r²SCAN gives CuRuZn₄ [Cmmm] a ħω_p (intraband, unscreened) of 4.71 eV, a smallest principal Drude plasma energy ħω_p of 3.83 eV, a position of the lowest plasmon resonance of 13.37 eV, a plasmonic quality factor −ε1/ε2 at 633 nm of 0.01, a total solar absorptance of an opaque surface of 44 % and a visible light transmittance of a 10 nm film of 33 %.
r²SCAN predicts that CaZn13 [Fm-3c] has a ħω_p (intraband, unscreened) of 3.67 eV, a plasmonic quality factor −ε1/ε2 at 633 nm of 0.16, a total solar absorptance of an opaque surface of 31 %, a visible light transmittance of a 10 nm film of 9 % and a mean imaginary part of the interband dielectric function from 800 to 2500 nm of 53.
r2SCAN+rVV10 gives HgPo [Fm-3m] a ħω_p (intraband, unscreened) of 6.91 eV, a position of the lowest plasmon resonance of 11.56 eV, a plasmonic quality factor −ε1/ε2 at 633 nm of 0.08, a total solar absorptance of an opaque surface of 31 %, a visible light transmittance of a 10 nm film of 10 % and a mean imaginary part of the interband dielectric function from 800 to 2500 nm of 6.7.
r²SCAN gives AuGe₄Rh₃ [Pm] a ħω_p (intraband, unscreened) of 3.63 eV, a smallest principal Drude plasma energy ħω_p of 2.63 eV, a position of the lowest plasmon resonance of 18.96 eV, a total solar absorptance of an opaque surface of 48 %, a visible light transmittance of a 10 nm film of 20 % and a width of the hyperbolic frequency range of 0.00 eV.
r2SCAN+rVV10 gives Ba₂IrNPd [P4/mmm] a ħω_p (intraband, unscreened) of 4.00 eV, a smallest principal Drude plasma energy ħω_p of 1.26 eV, a position of the lowest plasmon resonance of 10.99 eV, a total solar absorptance of an opaque surface of 50 %, a visible light transmittance of a 10 nm film of 34 % and a width of the hyperbolic frequency range of 0.19 eV.
r²SCAN predicts that LaNi₂Zn₂ [I4/mmm] has a ħω_p (intraband, unscreened) of 5.04 eV, a smallest principal Drude plasma energy ħω_p of 4.25 eV, a position of the lowest plasmon resonance of 12.44 eV, a plasmonic quality factor −ε1/ε2 at 633 nm of 0.18, a total solar absorptance of an opaque surface of 35 % and a visible light transmittance of a 10 nm film of 21 %.
r²SCAN gives Ca2Rh4Sn3Ge [P-4m2] a ħω_p (intraband, unscreened) of 3.91 eV, a smallest principal Drude plasma energy ħω_p of 2.69 eV, a position of the lowest plasmon resonance of 12.38 eV, a plasmonic quality factor −ε1/ε2 at 633 nm of 0.70, a total solar absorptance of an opaque surface of 37 % and a visible light transmittance of a 10 nm film of 37 %.
r²SCAN gives Dy₆GaNi₂ [Immm] a ħω_p (intraband, unscreened) of 1.88 eV, a smallest principal Drude plasma energy ħω_p of 1.54 eV, a position of the lowest plasmon resonance of 13.30 eV, a plasmonic quality factor −ε1/ε2 at 633 nm of 0.20, a total solar absorptance of an opaque surface of 42 % and a visible light transmittance of a 10 nm film of 26 %.
r²SCAN predicts that Hf₃In₃Ir₂ [P6̄2m] has a ħω_p (intraband, unscreened) of 3.23 eV, a smallest principal Drude plasma energy ħω_p of 2.14 eV, a position of the lowest plasmon resonance of 14.11 eV, a total solar absorptance of an opaque surface of 41 %, a visible light transmittance of a 10 nm film of 17 % and a width of the hyperbolic frequency range of 0.08 eV.
r²SCAN gives Ag₂InRh [P4/mmm] a ħω_p (intraband, unscreened) of 4.53 eV, a smallest principal Drude plasma energy ħω_p of 3.44 eV, a plasmonic quality factor −ε1/ε2 at 633 nm of 0.14, a total solar absorptance of an opaque surface of 42 %, a visible light transmittance of a 10 nm film of 31 % and a width of the hyperbolic frequency range of 0.00 eV.
r²SCAN gives Au₂Zn₉Zr₃ [Immm] a ħω_p (intraband, unscreened) of 3.34 eV, a smallest principal Drude plasma energy ħω_p of 2.87 eV, a position of the lowest plasmon resonance of 13.74 eV, a plasmonic quality factor −ε1/ε2 at 633 nm of 0.17, a total solar absorptance of an opaque surface of 41 % and a visible light transmittance of a 10 nm film of 27 %.
r²SCAN predicts that CaS₄Y₃ [Pmmm] has a ħω_p (intraband, unscreened) of 4.92 eV, a smallest principal Drude plasma energy ħω_p of 3.17 eV, a position of the lowest plasmon resonance of 2.68 eV, a width of the transparency window above the plasmon of 1.20 eV, a plasmonic quality factor −ε1/ε2 at 633 nm of 2.4 and a total solar absorptance of an opaque surface of 32 %.
r²SCAN gives Zr6IrAl2 [P-62m] a ħω_p (intraband, unscreened) of 3.84 eV, a smallest principal Drude plasma energy ħω_p of 2.57 eV, a position of the lowest plasmon resonance of 15.58 eV, a total solar absorptance of an opaque surface of 43 %, a visible light transmittance of a 10 nm film of 23 % and a width of the hyperbolic frequency range of 0.00 eV.
r²SCAN predicts that CCl₂La₄N [P2/m] has a ħω_p (intraband, unscreened) of 3.08 eV, a smallest principal Drude plasma energy ħω_p of 1.03 eV, a position of the lowest plasmon resonance of 10.91 eV, a plasmonic quality factor −ε1/ε2 at 633 nm of 0.15, a total solar absorptance of an opaque surface of 56 % and a visible light transmittance of a 10 nm film of 70 %.
r²SCAN gives ordered La₂Mg₀.₅Zn₀.₅ [P4/mmm] a ħω_p (intraband, unscreened) of 3.26 eV, a smallest principal Drude plasma energy ħω_p of 2.79 eV, a position of the lowest plasmon resonance of 10.63 eV, a plasmonic quality factor −ε1/ε2 at 633 nm of 0.34, a total solar absorptance of an opaque surface of 35 % and a visible light transmittance of a 10 nm film of 22 %.
r²SCAN predicts that BaGa₃Ni [Cmcm] has a ħω_p (intraband, unscreened) of 4.01 eV, a smallest principal Drude plasma energy ħω_p of 3.53 eV, a position of the lowest plasmon resonance of 11.79 eV, a plasmonic quality factor −ε1/ε2 at 633 nm of 0.58, a total solar absorptance of an opaque surface of 36 % and a visible light transmittance of a 10 nm film of 34 %.
r²SCAN predicts that Nb₅Sb [Cmmm] has a ħω_p (intraband, unscreened) of 3.65 eV, a smallest principal Drude plasma energy ħω_p of 3.24 eV, a position of the lowest plasmon resonance of 20.21 eV, a plasmonic quality factor −ε1/ε2 at 633 nm of 0.17, a total solar absorptance of an opaque surface of 39 % and a visible light transmittance of a 10 nm film of 20 %.
r²SCAN predicts that Ag₂BaIn₄Pt [R3̄m] has a ħω_p (intraband, unscreened) of 5.01 eV, a smallest principal Drude plasma energy ħω_p of 1.97 eV, a position of the lowest plasmon resonance of 10.54 eV, a plasmonic quality factor −ε1/ε2 at 633 nm of 0.32, a total solar absorptance of an opaque surface of 36 % and a visible light transmittance of a 10 nm film of 25 %.
r²SCAN predicts that InNb₆Sn [Amm2] has a ħω_p (intraband, unscreened) of 2.99 eV, a smallest principal Drude plasma energy ħω_p of 2.35 eV, a position of the lowest plasmon resonance of 19.48 eV, a total solar absorptance of an opaque surface of 41 %, a visible light transmittance of a 10 nm film of 20 % and a width of the hyperbolic frequency range of 0.00 eV.
r²SCAN predicts that Ir₁₂Mg₂P₇ [P6̄] has a ħω_p (intraband, unscreened) of 1.99 eV, a smallest principal Drude plasma energy ħω_p of 1.55 eV, a total solar absorptance of an opaque surface of 50 %, a visible light transmittance of a 10 nm film of 24 %, a width of the hyperbolic frequency range of 0.00 eV and a mean imaginary part of the interband dielectric function from 800 to 2500 nm of 27.
r²SCAN gives GaRu₅Ti₆ [Immm] a ħω_p (intraband, unscreened) of 2.86 eV, a smallest principal Drude plasma energy ħω_p of 2.33 eV, a position of the lowest plasmon resonance of 14.75 eV, a total solar absorptance of an opaque surface of 43 %, a visible light transmittance of a 10 nm film of 14 % and a width of the hyperbolic frequency range of 0.00 eV.
r²SCAN gives Sc2Ga3Si2 [C2/m] a ħω_p (intraband, unscreened) of 4.53 eV, a smallest principal Drude plasma energy ħω_p of 4.20 eV, a position of the lowest plasmon resonance of 15.27 eV, a total solar absorptance of an opaque surface of 38 %, a visible light transmittance of a 10 nm film of 14 % and a width of the hyperbolic frequency range of 0.00 eV.
r²SCAN predicts that Ni₈ScZr₃ [R3m] has a ħω_p (intraband, unscreened) of 2.96 eV, a smallest principal Drude plasma energy ħω_p of 2.77 eV, a position of the lowest plasmon resonance of 15.30 eV, a plasmonic quality factor −ε1/ε2 at 633 nm of 0.55, a total solar absorptance of an opaque surface of 35 % and a visible light transmittance of a 10 nm film of 21 %.
r²SCAN gives BMgRh₃ [Imm2] a ħω_p (intraband, unscreened) of 4.91 eV, a smallest principal Drude plasma energy ħω_p of 3.24 eV, a position of the lowest plasmon resonance of 15.67 eV, a plasmonic quality factor −ε1/ε2 at 633 nm of 0.28, a total solar absorptance of an opaque surface of 34 % and a visible light transmittance of a 10 nm film of 19 %.